Relaxed structures from a DFT study of O on P's site at the P core of the 90° Shockley partial in InP (F-43m)

They can include metastable forms and reference structures, such as a clean host or a free molecule. Learned potentials proposed many of the starting structures, and made any amorphous part.

The defect in the dipole's cell (In288OP287, charge -1), relaxed in r2SCAN:
576
Lattice="20.4103 -20.5032 0.021 22.9027 20.5032 -0.0398 0 0 16.707" pbc="T T T"
P 11.418 -10.67 0.017
P 18.676 -10.677 0.007
P 25.874 -10.657 0.008
In 21.093 -9.824 0.009
In 28.281 -9.825 0.011
P 21.14 -7.263 0.011
P 28.308 -7.274 0.024
In 8.952 -6.365 0.014
In 23.55 -6.399 0.016
P 8.852 -3.81 0.014
P 23.722 -3.84 -0.005
In 18.948 -2.988 -0.002
P 19.367 -0.453 -0.005
In 8.181 0.405 0.037
P 36.869 2.933 -0.02
P 22.074 2.989 -0.011
P 15.001 3.106 -0.012
In 17.377 3.898 0
P 31.882 6.348 0.027
P 17.44 6.441 0.009
P 24.6 6.42 -0.011
In 12.661 7.228 -0.006
In 34.304 7.246 -0.016
In 19.831 7.282 -0.005
In 27.021 7.266 -0.009
P 12.657 9.762 0.027
P 19.838 9.833 0.001
P 27.053 9.829 -0.013
In 15.034 10.642 0.028
In 22.232 10.695 -0.016
In 29.473 10.686 0.001
P 29.44 13.249 -0.02
P 22.176 13.253 -0.026
In 17.375 14.035 -0.015
In 24.58 14.108 -0.031
In 30.718 -6.454 0.073
P 30.785 -3.896 0.086
P 3.523 -0.44 0.064
In 31.863 3.761 0.087
P 14.992 13.191 0.068
In 33.204 -3.138 0.188
In 14.546 0.592 0.2
P 33.917 -0.648 0.872
In 12.055 0.594 1.466
P 35.988 -0.636 1.725
P 12.763 -3.717 1.931
In 12.679 -6.295 2.031
P 30.04 -0.499 1.982
In 25.392 0.439 1.986
In 40.83 0.443 2.027
P 11.424 3.036 2.02
In 28.173 3.806 2.044
In 6.752 3.894 2.036
In 9.065 7.276 2.041
P 20.805 16.645 2.021
In 23.198 17.51 2.03
P 22.827 20.058 2.04
P 17.616 -17.509 2.08
In 20.027 -16.65 2.091
P 19.91 -14.095 2.092
P 27.081 -14.063 2.075
In 15.028 -13.267 2.094
In 22.317 -13.242 2.095
P 15.038 -10.686 2.092
P 22.287 -10.685 2.095
P 29.449 -10.687 2.095
In 31.861 -9.912 2.119
In 10.217 -9.763 2.111
In 17.466 -9.824 2.097
In 24.688 -9.821 2.099
P 31.85 -7.38 2.145
P 17.523 -7.257 2.104
P 24.726 -7.267 2.1
P 10.235 -7.175 2.1
In 19.951 -6.405 2.102
In 27.129 -6.423 2.104
P 27.228 -3.865 2.089
P 5.216 -3.813 2.101
P 20.117 -3.845 2.1
In 36.503 -3.151 2.072
In 22.546 -2.971 2.081
In 29.623 -3.038 2.132
In 7.642 -2.913 2.14
In 15.296 -2.927 2.066
P 15.908 -0.438 2.124
P 22.95 -0.428 2.058
In 4.776 0.429 2.13
In 18.283 0.422 2.112
P 4.388 2.976 2.072
P 18.508 2.98 2.087
P 25.712 2.988 2.054
In 35.536 3.715 2.066
In 13.789 3.934 2.059
In 20.901 3.852 2.084
P 35.506 6.316 2.061
P 21.004 6.411 2.085
P 28.246 6.381 2.066
P 13.844 6.465 2.105
In 30.679 7.233 2.12
In 16.244 7.267 2.096
In 23.404 7.28 2.079
P 16.24 9.813 2.112
P 23.434 9.841 2.076
P 30.708 9.818 2.088
In 18.629 10.666 2.089
In 25.843 10.704 2.072
P 18.576 13.219 2.081
P 25.807 13.265 2.062
In 20.96 14.09 2.064
In 28.225 14.13 2.07
In 34.228 -6.544 2.218
P 33.03 2.874 2.231
P 7.231 -0.375 2.256
P 34.156 -4.008 2.354
In 32.352 0.396 2.619
P 12.32 -0.416 3.859
P 39.551 -0.439 4.048
In 28.833 0.43 4.017
In 37.065 0.421 3.975
In 11.65 -2.882 4.09
P 26.448 -0.437 4.127
In 1.123 0.432 4.146
P 14.922 2.975 4.136
P 36.843 2.968 4.137
P 7.873 3.105 4.147
In 39.281 3.835 4.122
In 10.265 3.939 4.119
In 24.511 3.853 4.149
P 10.255 6.48 4.133
In 27.036 7.286 4.146
In 24.568 14.097 4.149
P 24.418 16.652 4.127
In 19.63 17.524 4.114
P 21.223 -17.519 4.177
In 23.624 -16.66 4.184
P 16.275 -14.106 4.176
P 23.505 -14.106 4.183
In 18.696 -13.247 4.179
In 25.901 -13.25 4.18
P 11.424 -10.678 4.191
P 18.68 -10.687 4.18
P 25.856 -10.699 4.186
In 28.254 -9.87 4.186
In 13.838 -9.765 4.172
In 21.095 -9.83 4.183
P 21.148 -7.272 4.184
P 28.252 -7.33 4.196
P 13.869 -7.18 4.154
In 30.667 -6.596 4.231
In 16.322 -6.363 4.19
In 23.556 -6.402 4.187
In 9.032 -6.233 4.191
P 30.642 -4.075 4.189
P 37.7 -3.906 4.176
P 16.454 -3.8 4.197
P 23.695 -3.847 4.178
P 9.066 -3.627 4.198
In 3.924 -2.99 4.177
In 18.931 -2.968 4.193
In 26.099 -2.985 4.179
P 3.529 -0.446 4.174
P 19.369 -0.434 4.24
In 14.717 0.402 4.202
In 21.8 0.432 4.18
P 22.092 2.985 4.164
P 29.356 2.953 4.168
In 17.312 3.831 4.166
P 31.882 6.347 4.233
P 17.407 6.39 4.183
P 24.618 6.419 4.157
In 34.31 7.236 4.158
In 12.653 7.287 4.19
In 19.801 7.252 4.173
P 12.64 9.823 4.209
P 19.823 9.809 4.174
P 27.079 9.856 4.152
In 15.049 10.61 4.215
In 22.217 10.68 4.164
In 29.503 10.735 4.166
P 22.166 13.239 4.153
P 29.509 13.318 4.152
In 17.389 14.043 4.181
In 31.853 3.762 4.318
P 15.026 13.146 4.261
In 32.929 -3.126 4.443
In 8.357 0.588 4.385
P 32.255 -0.634 5.101
In 10.843 0.59 5.656
P 30.178 -0.622 5.924
P 36.116 -0.503 6.126
In 40.805 0.431 6.139
P 11.43 3.039 6.184
P 25.696 3.005 6.248
In 20.895 3.84 6.248
In 13.818 3.868 6.238
In 28.128 3.882 6.22
P 28.232 6.438 6.245
P 35.558 6.402 6.248
In 9.065 7.283 6.233
In 23.406 7.269 6.245
P 23.432 9.83 6.248
In 25.844 10.684 6.243
P 25.799 13.245 6.234
In 20.963 14.095 6.241
In 28.214 14.108 6.234
P 20.819 16.655 6.215
In 23.208 17.523 6.22
P 22.839 20.074 6.19
P 17.595 -17.517 6.255
In 20.014 -16.661 6.264
P 19.903 -14.102 6.27
P 27.081 -14.064 6.283
In 15.072 -13.222 6.266
In 22.312 -13.248 6.273
P 15.059 -10.653 6.256
P 22.283 -10.689 6.274
P 29.451 -10.675 6.279
In 31.854 -9.866 6.322
In 10.22 -9.761 6.276
In 17.487 -9.811 6.268
In 24.682 -9.822 6.271
P 17.545 -7.251 6.263
P 24.719 -7.27 6.278
P 10.235 -7.174 6.276
In 19.973 -6.4 6.276
In 27.124 -6.439 6.288
In 12.677 -6.296 6.265
P 27.207 -3.888 6.277
P 5.194 -3.842 6.256
P 20.146 -3.846 6.273
P 12.749 -3.712 6.272
In 29.602 -3.119 6.262
In 36.513 -3.051 6.254
In 22.585 -2.981 6.296
In 7.608 -2.919 6.262
In 15.261 -2.912 6.304
P 6.987 -0.431 6.319
P 22.962 -0.436 6.267
In 4.617 0.425 6.297
In 18.125 0.432 6.312
In 25.369 0.454 6.251
P 4.379 2.984 6.259
P 18.488 2.979 6.259
In 35.631 3.837 6.27
In 6.754 3.89 6.262
P 13.827 6.426 6.269
P 21.002 6.402 6.256
In 16.228 7.242 6.276
In 30.669 7.271 6.295
P 16.238 9.788 6.301
P 30.704 9.846 6.262
In 18.628 10.649 6.266
P 18.586 13.2 6.263
P 31.84 -7.329 6.353
In 34.233 -6.531 6.36
P 34.203 -3.989 6.43
P 15.664 -0.376 6.423
P 33.216 2.93 6.42
In 33.829 0.443 6.828
P 10.572 -0.434 8.033
In 37.345 0.396 8.165
In 29.134 0.485 8.152
P 13.902 -7.224 8.329
P 37.669 -3.929 8.349
In 11.273 -2.901 8.261
P 39.735 -0.455 8.273
P 19.369 -0.45 8.348
P 26.663 -0.421 8.258
In 21.773 0.443 8.332
P 36.874 2.935 8.339
P 7.932 2.986 8.328
P 22.078 2.992 8.342
P 29.393 3.025 8.281
P 15.004 3.106 8.343
In 10.293 3.901 8.283
In 24.497 3.867 8.335
In 39.286 3.852 8.318
P 10.252 6.448 8.315
P 24.602 6.424 8.341
In 19.833 7.283 8.348
In 27.023 7.27 8.347
In 34.311 7.26 8.339
P 27.054 9.832 8.341
In 22.234 10.696 8.338
P 22.178 13.254 8.331
P 29.44 13.252 8.332
In 17.377 14.027 8.346
In 24.582 14.107 8.325
P 24.446 16.664 8.308
In 19.616 17.489 8.315
P 21.215 -17.519 8.354
In 23.613 -16.654 8.363
P 16.283 -14.089 8.358
P 23.513 -14.094 8.362
In 18.704 -13.234 8.361
In 25.897 -13.193 8.355
P 11.422 -10.659 8.371
P 18.687 -10.671 8.362
P 25.879 -10.645 8.361
In 13.849 -9.794 8.351
In 21.105 -9.815 8.365
In 28.281 -9.799 8.363
P 21.165 -7.254 8.368
P 28.317 -7.25 8.377
In 8.952 -6.363 8.367
In 16.345 -6.392 8.354
In 23.58 -6.384 8.377
In 30.707 -6.369 8.424
P 8.851 -3.808 8.366
P 16.499 -3.839 8.35
P 23.791 -3.827 8.383
P 30.764 -3.819 8.39
In 3.956 -2.976 8.355
In 18.949 -2.986 8.357
In 26.244 -2.971 8.433
P 3.525 -0.438 8.419
In 1.099 0.428 8.352
In 8.182 0.41 8.391
In 17.38 3.901 8.353
P 17.443 6.443 8.364
P 31.889 6.372 8.382
In 12.645 7.283 8.355
P 12.625 9.83 8.398
P 19.84 9.833 8.355
In 15.036 10.619 8.388
In 29.474 10.689 8.353
P 14.998 13.16 8.431
In 31.875 3.79 8.454
In 33.19 -3.138 8.596
In 14.547 0.593 8.554
P 33.908 -0.64 9.253
In 12.056 0.597 9.819
P 35.986 -0.644 10.082
P 12.76 -3.715 10.283
P 30.051 -0.422 10.296
In 25.397 0.448 10.336
P 17.622 -17.504 10.436
In 20.033 -16.643 10.445
P 19.919 -14.088 10.447
P 27.086 -14.051 10.428
In 15.033 -13.261 10.448
In 22.326 -13.229 10.449
P 15.043 -10.681 10.446
P 22.307 -10.671 10.45
P 29.448 -10.663 10.448
In 12.678 -6.293 10.384
In 22.558 -2.971 10.436
In 15.291 -2.927 10.416
P 22.954 -0.425 10.41
In 40.834 0.447 10.388
P 4.391 2.982 10.425
P 11.425 3.04 10.372
P 18.511 2.983 10.44
P 25.716 2.997 10.411
In 35.541 3.728 10.425
In 28.176 3.821 10.419
In 6.755 3.904 10.39
In 13.787 3.944 10.406
In 20.904 3.855 10.436
P 35.512 6.327 10.415
P 21.007 6.412 10.439
P 28.246 6.394 10.429
P 13.841 6.476 10.445
In 9.069 7.298 10.396
In 23.407 7.281 10.433
P 23.436 9.842 10.43
P 30.708 9.827 10.442
In 18.629 10.663 10.445
In 25.846 10.702 10.429
P 18.577 13.214 10.442
P 25.809 13.263 10.418
In 20.96 14.087 10.422
In 28.226 14.13 10.425
P 20.823 16.643 10.404
In 23.21 17.512 10.396
P 22.831 20.059 10.396
In 10.218 -9.758 10.465
In 17.472 -9.819 10.45
In 24.71 -9.796 10.456
In 31.831 -9.803 10.498
P 17.529 -7.253 10.456
P 10.235 -7.171 10.453
P 24.773 -7.24 10.457
In 19.959 -6.4 10.452
In 27.175 -6.351 10.464
P 5.218 -3.812 10.455
P 20.125 -3.84 10.455
P 27.501 -3.816 10.491
In 36.461 -3.163 10.46
In 7.643 -2.912 10.493
P 15.909 -0.439 10.475
In 4.778 0.434 10.484
In 18.283 0.426 10.464
In 30.679 7.244 10.476
In 16.246 7.266 10.453
P 16.24 9.81 10.476
P 31.79 -7.248 10.562
In 34.221 -6.553 10.563
P 7.232 -0.374 10.608
P 33.044 2.892 10.588
P 34.117 -4.043 10.742
In 30.036 -3.008 10.727
In 32.329 0.428 11.003
P 12.319 -0.416 12.211
In 28.826 0.41 12.348
In 37.053 0.417 12.324
In 11.649 -2.882 12.443
P 39.543 -0.436 12.4
P 21.228 -17.514 12.531
In 23.629 -16.653 12.537
P 16.277 -14.104 12.53
P 23.514 -14.098 12.537
In 18.698 -13.245 12.532
In 25.909 -13.235 12.534
P 11.424 -10.676 12.544
P 18.684 -10.684 12.533
P 25.875 -10.68 12.542
In 13.838 -9.764 12.524
In 21.1 -9.827 12.534
In 28.275 -9.837 12.544
P 21.156 -7.268 12.533
P 13.867 -7.179 12.505
In 16.32 -6.363 12.539
In 23.564 -6.396 12.529
In 9.032 -6.233 12.545
P 37.677 -3.909 12.548
P 16.446 -3.799 12.547
P 23.736 -3.843 12.517
In 3.93 -2.988 12.533
In 18.919 -2.965 12.535
In 26.161 -3.006 12.474
P 3.53 -0.445 12.526
P 26.44 -0.446 12.473
In 1.125 0.436 12.501
In 21.799 0.436 12.528
P 29.36 2.937 12.535
P 14.923 2.973 12.479
P 22.092 2.989 12.518
P 36.845 2.967 12.491
P 7.874 3.106 12.499
In 17.313 3.831 12.52
In 39.281 3.836 12.477
In 10.265 3.941 12.47
In 24.511 3.856 12.504
P 17.408 6.389 12.539
P 24.619 6.421 12.514
P 10.255 6.481 12.483
In 34.31 7.238 12.511
In 12.651 7.295 12.527
In 19.802 7.251 12.526
In 27.038 7.282 12.513
P 12.636 9.832 12.541
P 19.825 9.806 12.529
P 27.081 9.853 12.512
In 22.219 10.678 12.519
In 29.503 10.736 12.522
P 22.169 13.236 12.509
P 29.509 13.318 12.507
In 17.371 14.04 12.533
In 24.57 14.096 12.504
P 24.427 16.651 12.489
In 19.607 17.526 12.476
P 28.271 -7.291 12.562
P 9.066 -3.627 12.551
In 32.375 -3.256 12.552
P 19.368 -0.432 12.591
In 14.717 0.401 12.552
P 31.88 6.354 12.586
In 15.044 10.623 12.575
P 15.008 13.154 12.624
In 30.661 -6.5 12.744
In 8.357 0.588 12.738
In 31.849 3.77 12.669
O 30.791 -4.495 13.341
P 32.199 -0.716 13.456
In 10.843 0.588 14.009
P 30.124 -0.757 14.241
P 36.094 -0.504 14.472
In 40.8 0.429 14.49
P 11.43 3.036 14.534
P 22.835 20.075 14.541
P 17.595 -17.519 14.608
In 20.013 -16.663 14.617
P 19.9 -14.105 14.624
P 27.079 -14.068 14.636
In 22.31 -13.253 14.626
In 15.067 -13.226 14.617
P 15.055 -10.657 14.608
P 22.277 -10.696 14.628
P 29.452 -10.687 14.632
In 10.219 -9.765 14.631
In 17.483 -9.813 14.619
In 24.677 -9.837 14.625
P 17.539 -7.253 14.613
P 24.693 -7.287 14.632
P 10.234 -7.177 14.63
In 27.092 -6.474 14.648
In 19.966 -6.402 14.619
In 12.676 -6.298 14.618
P 27.213 -3.931 14.596
P 33.993 -3.925 14.608
P 5.197 -3.843 14.612
P 20.131 -3.848 14.61
P 12.748 -3.714 14.625
In 29.643 -3.301 14.615
In 36.354 -3.073 14.556
In 22.563 -2.979 14.605
In 7.611 -2.92 14.617
P 22.956 -0.437 14.615
In 4.617 0.424 14.65
In 25.364 0.453 14.589
P 4.378 2.982 14.612
P 18.485 2.977 14.613
P 25.694 3.001 14.602
In 20.892 3.84 14.602
In 28.135 3.85 14.589
In 35.622 3.829 14.619
In 6.753 3.886 14.615
In 13.821 3.858 14.581
P 13.831 6.414 14.6
P 21 6.401 14.611
P 28.234 6.413 14.609
P 35.553 6.396 14.6
In 16.227 7.245 14.629
In 9.063 7.273 14.585
In 23.404 7.267 14.601
P 23.432 9.828 14.604
P 30.703 9.841 14.618
In 18.628 10.65 14.617
In 25.843 10.684 14.599
P 18.582 13.2 14.611
P 25.8 13.245 14.589
In 20.958 14.094 14.591
In 28.215 14.107 14.589
P 20.815 16.653 14.564
In 23.203 17.524 14.572
In 31.869 -9.923 14.682
P 31.882 -7.407 14.747
In 34.219 -6.453 14.714
In 15.258 -2.912 14.657
P 6.987 -0.433 14.671
In 18.125 0.431 14.664
In 30.665 7.265 14.651
P 16.238 9.792 14.655
P 15.663 -0.375 14.775
P 33.208 2.916 14.759
In 33.79 0.413 15.135
P 10.572 -0.436 16.386
In 29.132 0.373 16.481
In 37.332 0.394 16.502
P 37.617 -3.924 16.635
In 11.274 -2.903 16.617
P 39.723 -0.455 16.622
P 26.636 -0.442 16.608
P 29.395 2.932 16.639
In 10.291 3.891 16.636
In 19.575 17.488 16.638
P 21.213 -17.522 16.708
In 23.611 -16.66 16.716
P 16.277 -14.093 16.711
P 23.508 -14.101 16.715
In 18.698 -13.239 16.714
In 25.893 -13.204 16.709
In 13.845 -9.8 16.704
P 13.9 -7.229 16.682
In 16.342 -6.395 16.707
P 16.498 -3.841 16.702
In 3.955 -2.977 16.708
In 26.139 -2.973 16.685
In 1.096 0.425 16.704
In 21.772 0.439 16.683
P 7.93 2.98 16.681
In 39.281 3.849 16.669
In 24.492 3.862 16.687
P 10.253 6.436 16.666
P 24.444 16.664 16.657
